Simulation summary

Cr2Sn (space group Fmmm, #69) by r2SCAN => net spin moment 0.00 μB per atom
YMgAsS (space group P3m1, #156) by r2SCAN+rVV10 => net spin moment 0.00 μB per atom
TiCu3P2 (space group P4/nmm, #129) by r2SCAN+rVV10 => net spin moment 0.00 μB per atom
CaPt3P2F2 (space group C2/m, #12) by r2SCAN => net spin moment 0.00 μB per atom